We ran vdW-DF2 on EtCOOH adsorbed on TiN(111), with a full layer of O in the places of the next N (non-dissociative adsorption, θ = 1.08 nm⁻²) (remark: an idealized termination; at best metastable, as a reacted form is lower in r2SCAN+rVV10; a bond of the surface opens) and found that its shortest bond from adsorbate O to surface Ti is 2.05 Å.